DFT results

ferroelectric LiNbO3, Si-on-O substitution, each chemical potential set to the energy per atom of the pure element by rev-vdW-DF2 with HSE06 band edges (remark: an unsure finite-size correction; not checked against measurements) => ΔHf (EF = E_VBM + Eg/2) -1.20 eV, thermodynamically stable charge state at EF = E_VBM + Eg/2 6 e
zinc-blende Ge0.5Si0.5 (No. 216), Pd interstitial defect, each chemical potential set to the energy per atom of the pure element by HSE06 (remark: a lower state may be missing; a hybrid suits this metal reservoir poorly; not checked against measurements) => ΔHf (EF = E_VBM + Eg/2) 0.58 eV, thermodynamically stable charge state at EF = E_VBM + Eg/2 0.00 e, charge-state 0 formation energy (EF at the VB maximum) 0.58 eV
m-ZrO2, Pd interstitial defect, each chemical potential set to the energy per atom of the pure element by r²SCAN with HSE06 band edges (remark: a lower state may be missing; not checked against measurements) => ΔHf (EF = E_VBM + Eg/2) 3.09 eV, thermodynamically stable charge state at EF = E_VBM + Eg/2 2 e
2H-WS2 (P63/mmc), interstitial Ta, with the pure elements as reservoirs by HSE06 (remark: a lower state may be missing; a hybrid suits this metal reservoir poorly; not checked against measurements) => ΔHf (EF = E_VBM + Eg/2) 4.55 eV, thermodynamically stable charge state at EF = E_VBM + Eg/2 2 e, charge-state +2 formation energy (EF at the VB maximum) 2.96 eV, charge-state 0 formation energy (EF at the VB maximum) 5.38 eV, charge-state -1 formation energy (EF at the VB maximum) 6.90 eV
ordered In0.125Al0.875N (No. 8), B-on-In substitution, ordered structure, atoms exchanged with the bulk elements by r²SCAN with HSE06 band edges (remark: not checked against measurements) => ΔHf (EF = E_VBM + Eg/2) -1.30 eV, thermodynamically stable charge state at EF = E_VBM + Eg/2 0.00 e
2H-MoS2 (No. 194), Zn-on-Mo substitution, each chemical potential set to the energy per atom of the pure element by HSE06 (remark: a hybrid suits this metal reservoir poorly; not checked against measurements) => ΔHf (EF = E_VBM + Eg/2) 5.12 eV, thermodynamically stable charge state at EF = E_VBM + Eg/2 -1 e, charge-state 0 formation energy (EF at the VB maximum) 5.62 eV, charge-state -1 formation energy (EF at the VB maximum) 5.84 eV, charge-state -2 formation energy (EF at the VB maximum) 6.89 eV
anosovite-type Ta3N5, Ru interstitial defect, each chemical potential set to the energy per atom of the pure element by HSE06 (remark: a lower state may be missing; a hybrid suits this metal reservoir poorly; not checked against measurements) => ΔHf (EF = E_VBM + Eg/2) 0.45 eV, thermodynamically stable charge state at EF = E_VBM + Eg/2 2 e, charge-state +4 formation energy (EF at the VB maximum) -2.85 eV, charge-state +2 formation energy (EF at the VB maximum) -1.83 eV, charge-state +1 formation energy (EF at the VB maximum) -0.52 eV, charge-state 0 formation energy (EF at the VB maximum) 1.50 eV
YAl3N4 (No. 8), C-on-Y substitution, ordered structure, atoms exchanged with the bulk elements by r²SCAN with HSE06 band edges (remark: not checked against measurements) => ΔHf (EF = E_VBM + Eg/2) 3.76 eV, thermodynamically stable charge state at EF = E_VBM + Eg/2 1 e
2H-WSe2, P interstitial defect, each chemical potential set to the energy per atom of the pure element by r²SCAN+rVV10 with HSE06 band edges (remark: a lower state may be missing; not checked against measurements) => ΔHf (EF = E_VBM + Eg/2) 2.57 eV, thermodynamically stable charge state at EF = E_VBM + Eg/2 -1 e
Ge, substitutional Au dopant, each chemical potential set to the energy per atom of the pure element by rev-vdW-DF2 with HSE06 band edges (remark: an unsure finite-size correction; not checked against measurements) => ΔHf (EF = E_VBM + Eg/2) 1.04 eV, thermodynamically stable charge state at EF = E_VBM + Eg/2 -1 e
GaN, In-on-Ga substitution, each chemical potential set to the energy per atom of the pure element by rev-vdW-DF2 with HSE06 band edges (remark: not checked against measurements) => ΔHf (EF = E_VBM + Eg/2) 1.67 eV, thermodynamically stable charge state at EF = E_VBM + Eg/2 0.00 e
AlSb (F-43m), interstitial W, with the pure elements as reservoirs by HSE06 (remark: a lower state may be missing; a hybrid suits this metal reservoir poorly; not checked against measurements) => ΔHf (EF = E_VBM + Eg/2) 4.07 eV, thermodynamically stable charge state at EF = E_VBM + Eg/2 0.00 e, charge-state +2 formation energy (EF at the VB maximum) 3.32 eV, charge-state +1 formation energy (EF at the VB maximum) 3.47 eV, charge-state 0 formation energy (EF at the VB maximum) 4.07 eV
ferroelectric LiTaO3 (R3c), interstitial Cl, with the pure elements as reservoirs by rev-vdW-DF2 with HSE06 band edges (remark: a lower state may be missing; not checked against measurements) => ΔHf (EF = E_VBM + Eg/2) 3.79 eV, thermodynamically stable charge state at EF = E_VBM + Eg/2 -1 e
MgO (Fm-3m), interstitial P, with the pure elements as reservoirs by r²SCAN with HSE06 band edges (remark: a lower state may be missing; an unsure finite-size correction; not checked against measurements) => ΔHf (EF = E_VBM + Eg/2) 9.00 eV, thermodynamically stable charge state at EF = E_VBM + Eg/2 3 e
AlN, B interstitial defect, each chemical potential set to the energy per atom of the pure element by r²SCAN with HSE06 band edges (remark: a lower state may be missing; not checked against measurements) => ΔHf (EF = E_VBM + Eg/2) 5.27 eV, thermodynamically stable charge state at EF = E_VBM + Eg/2 1 e
CuAu-ordered Ga0.5Al0.5As (No. 115), Zr-on-Ga substitution, ordered structure, atoms exchanged with the bulk elements by rev-vdW-DF2 with HSE06 band edges (remark: not checked against measurements) => ΔHf (EF = E_VBM + Eg/2) 0.71 eV, thermodynamically stable charge state at EF = E_VBM + Eg/2 1 e
HfSiO4 (No. 141), B-on-O substitution, each chemical potential set to the energy per atom of the pure element by HSE06 (remark: not checked against measurements) => ΔHf (EF = E_VBM + Eg/2) 8.35 eV, thermodynamically stable charge state at EF = E_VBM + Eg/2 3 e, charge-state +3 formation energy (EF at the VB maximum) -2.48 eV, charge-state +2 formation energy (EF at the VB maximum) 1.27 eV, charge-state +1 formation energy (EF at the VB maximum) 5.11 eV, charge-state -1 formation energy (EF at the VB maximum) 14.60 eV
c-BP, F-on-P substitution, each chemical potential set to the energy per atom of the pure element by rev-vdW-DF2 with HSE06 band edges (remark: not checked against measurements) => ΔHf (EF = E_VBM + Eg/2) 1.70 eV, thermodynamically stable charge state at EF = E_VBM + Eg/2 0.00 e
ordered Hf0.5Zr0.5O2 (No. 2), Si interstitial defect, ordered structure, atoms exchanged with the bulk elements by HSE06 (remark: a lower state may be missing; not checked against measurements) => ΔHf (EF = E_VBM + Eg/2) 0.21 eV, thermodynamically stable charge state at EF = E_VBM + Eg/2 4 e, charge-state +4 formation energy (EF at the VB maximum) -10.69 eV, charge-state +2 formation energy (EF at the VB maximum) -3.51 eV, charge-state 0 formation energy (EF at the VB maximum) 5.20 eV
WO3 (No. 14), N interstitial defect, each chemical potential set to the energy per atom of the pure element by rev-vdW-DF2 with HSE06 band edges (remark: a lower state may be missing; not checked against measurements) => ΔHf (EF = E_VBM + Eg/2) 1.16 eV, thermodynamically stable charge state at EF = E_VBM + Eg/2 3 e
Dy2O3 (Ia-3), Ge on Dy's site, on the 8a site with 6 O neighbours at a mean 2.28 Å, with the pure elements as reservoirs by rev-vdW-DF2 with HSE06 band edges (remark: the guest's 4f shell is frozen; not checked against measurements) => ΔHf (EF = E_VBM + Eg/2) 5.49 eV, thermodynamically stable charge state at EF = E_VBM + Eg/2 1 e
zinc-blende SiC, Al-on-Si substitution, each chemical potential set to the energy per atom of the pure element by r²SCAN with HSE06 band edges (remark: not checked against measurements) => ΔHf (EF = E_VBM + Eg/2) 1.34 eV, thermodynamically stable charge state at EF = E_VBM + Eg/2 -1 e
BN (No. 216), S-on-N substitution, each chemical potential set to the energy per atom of the pure element by HSE06 (remark: not checked against measurements) => ΔHf (EF = E_VBM + Eg/2) 5.82 eV, thermodynamically stable charge state at EF = E_VBM + Eg/2 1 e, charge-state +1 formation energy (EF at the VB maximum) 2.92 eV
AlAs, Bi-on-Al substitution, each chemical potential set to the energy per atom of the pure element by r²SCAN with HSE06 band edges (remark: not checked against measurements) => ΔHf (EF = E_VBM + Eg/2) 2.73 eV, thermodynamically stable charge state at EF = E_VBM + Eg/2 1 e